DFT results

scalar-relativistic PBE0 gives the isolated neutral Se–Y diatomic system (lowest-energy electronic solution found, vs. two non-interacting atoms) (remark: not checked against measurements) a pair potential V(r) at r = 2.2 Å of -4.444 eV.
scalar-relativistic ωB97M-V predicts that the isolated neutral Sr–Rh diatomic system (lowest-energy electronic solution found, vs. two non-interacting atoms) (remark: not checked against measurements) has a pair potential V(r) at r = 0.7 Å of 841.4 eV, a pair potential V(r) at r = 0.8 Å of 513.6 eV, a pair potential V(r) at r = 0.9 Å of 310.0 eV, a pair potential V(r) at r = 1 Å of 187.3 eV, a pair potential V(r) at r = 1.1 Å of 114.3 eV and a pair potential V(r) at r = 1.2 Å of 70.13 eV.
scalar-relativistic PBE0 gives the isolated neutral Si–Pt diatomic system (lowest-energy electronic solution found, vs. two non-interacting atoms) (remark: not checked against measurements; lacks spin-orbit coupling, which matters here) a pair potential V(r) at r = 1.5 Å of 5.916 eV, a pair potential V(r) at r = 1.6 Å of 1.052 eV, a pair potential V(r) at r = 1.8 Å of -3.750 eV and a pair potential V(r) at r = 2 Å of -5.089 eV.
scalar-relativistic ωB97M-V gives the isolated neutral K–Cu diatomic system (lowest-energy electronic solution found, vs. two non-interacting atoms) (remark: not checked against measurements) a pair potential V(r) at r = 0.2 Å of 10318.5 eV, a pair potential V(r) at r = 0.25 Å of 6360.2 eV, a pair potential V(r) at r = 0.3 Å of 4085.2 eV, a pair potential V(r) at r = 0.35 Å of 2750.2 eV, a pair potential V(r) at r = 0.4 Å of 1939.2 eV and a pair potential V(r) at r = 0.45 Å of 1418.4 eV.
scalar-relativistic ωB97M-V gives the isolated neutral Ru–Ag diatomic system (lowest-energy electronic solution found, vs. two non-interacting atoms) (remark: not checked against measurements) a pair potential V(r) at r = 1.4 Å of 36.13 eV, a pair potential V(r) at r = 1.5 Å of 23.51 eV, a pair potential V(r) at r = 1.6 Å of 15.22 eV, a pair potential V(r) at r = 1.8 Å of 5.884 eV, a pair potential V(r) at r = 2 Å of 1.359 eV and a pair potential V(r) at r = 2.2 Å of -0.629 eV.
scalar-relativistic PBE0 gives the isolated neutral Al–As diatomic system (lowest-energy electronic solution found, vs. two non-interacting atoms) (remark: not checked against measurements) a pair potential V(r) at r = 1.1 Å of 45.74 eV, a pair potential V(r) at r = 1.2 Å of 30.70 eV, a pair potential V(r) at r = 1.3 Å of 20.39 eV, a pair potential V(r) at r = 1.4 Å of 13.14 eV, a pair potential V(r) at r = 1.5 Å of 8.024 eV and a pair potential V(r) at r = 1.6 Å of 4.469 eV.
scalar-relativistic LDA predicts that an isolated pair of neutral Cr and Bi atoms (lowest electronic state found, relative to the separate atoms) (remark: not checked against measurements; lacks spin-orbit coupling, which matters here) has a pair potential V(r) at r = 1.1 Å of 129.2 eV, a pair potential V(r) at r = 1.2 Å of 85.50 eV, a pair potential V(r) at r = 1.3 Å of 56.23 eV, a pair potential V(r) at r = 1.4 Å of 36.90 eV, a pair potential V(r) at r = 1.5 Å of 23.50 eV and a pair potential V(r) at r = 1.6 Å of 14.66 eV.
scalar-relativistic PBE0 predicts that the isolated neutral Au–Tl diatomic system (lowest-energy electronic solution found, vs. two non-interacting atoms) (remark: not checked against measurements) has a pair potential V(r) at r = 1 Å of 391.0 eV and a pair potential V(r) at r = 1.1 Å of 252.0 eV.
scalar-relativistic Hartree-Fock gives the isolated neutral Mo–Cd diatomic system (lowest-energy electronic solution found, vs. two non-interacting atoms) (remark: not checked against measurements) a pair potential V(r) at r = 1.4 Å of 48.06 eV, a pair potential V(r) at r = 1.5 Å of 34.03 eV, a pair potential V(r) at r = 1.6 Å of 24.15 eV, a pair potential V(r) at r = 1.8 Å of 12.00 eV, a pair potential V(r) at r = 2 Å of 6.039 eV and a pair potential V(r) at r = 2.2 Å of 3.026 eV.
scalar-relativistic r2SCAN predicts that an isolated pair of neutral Fe and Zr atoms (lowest electronic state found, relative to the separate atoms) (remark: not checked against measurements; r2SCAN's free Zr atom has a configuration that isn't the lowest in CCSD(T)) has a pair potential V(r) at r = 0.9 Å of 163.0 eV, a pair potential V(r) at r = 1 Å of 93.55 eV, a pair potential V(r) at r = 1.1 Å of 53.43 eV, a pair potential V(r) at r = 1.2 Å of 29.37 eV, a pair potential V(r) at r = 1.3 Å of 14.82 eV and a pair potential V(r) at r = 1.4 Å of 6.223 eV.
scalar-relativistic PBE0 predicts that the isolated neutral Nb–Cs diatomic system (lowest-energy electronic solution found, vs. two non-interacting atoms) (remark: not checked against measurements) has a pair potential V(r) at r = 0.8 Å of 645.9 eV, a pair potential V(r) at r = 0.9 Å of 416.1 eV, a pair potential V(r) at r = 1 Å of 277.2 eV, a pair potential V(r) at r = 1.1 Å of 187.3 eV, a pair potential V(r) at r = 1.2 Å of 127.3 eV and a pair potential V(r) at r = 1.3 Å of 87.49 eV.
scalar-relativistic Hartree-Fock gives the isolated neutral Ca–Cs diatomic system (lowest-energy electronic solution found, vs. two non-interacting atoms) (remark: not checked against measurements) a pair potential V(r) at r = 2 Å of 10.81 eV, a pair potential V(r) at r = 2.2 Å of 6.757 eV, a pair potential V(r) at r = 2.4 Å of 4.359 eV, a pair potential V(r) at r = 2.6 Å of 2.967 eV, a pair potential V(r) at r = 2.8 Å of 2.105 eV and a pair potential V(r) at r = 3 Å of 1.528 eV.